GaBP2 (P-4m2); LDA (VWN) (remark: doubtful: it includes the strain energy of another functional's geometry); excess enthalpy over a mechanical mixture of F-43m BP and F-43m GaP: 218.9 meV/atom